Computed values

According to PBEsol, Te incorporated on the Br sublattice (Te(Br)) in a sheet of ScBr3 (substituted fraction x = 1/24) has a net spin magnetic moment per cell of 1 μ_B and a largest atomic spin magnetic moment of 0.543 μ_B.
According to r2SCAN, Nb incorporated on the Ta sublattice (Nb(Ta)) in tetragonal Ba3Ta2O7 (No. 139) (substituted fraction x = 1/4) has a unit-cell parameter a of 4.087 Å, a lattice parameter c of 21.67 Å, an average distance from the dopant site to its 6 nearest neighbors of 2.080 Å and a lattice volume change on a per-atom basis of 0.283 %.
According to HSE06, a neutral Bi vacancy in Sc6RuBi2 (P-62m) (27-atom cell, from the pure elements) (remark: doubtful: it includes the strain energy of another functional's geometry) has a formation enthalpy of 3.34 eV.
At the r2SCAN+D3(BJ) level, a neutral S-site vacancy (V(S)) (6-fold site) in rhombohedral Bi2Sb2S3 (No. 166) (cell size N_atoms = 28) shows an average outward relaxation of the first-neighbor shell around the defect of -0.101 Å and a max. displacement of host atoms of 0.160 Å.
At the BEEF-vdW level, cubic TaNb3Co8Ga4 (No. 221) (remark: doubtful: it includes the strain energy of another functional's geometry) shows a formation energy per atom of -0.31 eV atom⁻¹.
At the r2SCAN+D3(BJ)-ATM level, Y incorporated on the La sublattice (Y(La)) in orthorhombic LaScC (No. 59) (substituted fraction x = 1/12) shows a density of electronic states g(E) within roughly 0.4 eV on either side of the Fermi level of 0.794 states/eV per atom.
According to LDA, MgMnSe2 (P-4m2) has a magnetic moment per atom of 1.25 μB per atom.
At the HSE06 level, orthorhombic SrScAgSeTe2 (No. 63) shows a formation energy per atom of -1.38 eV atom⁻¹.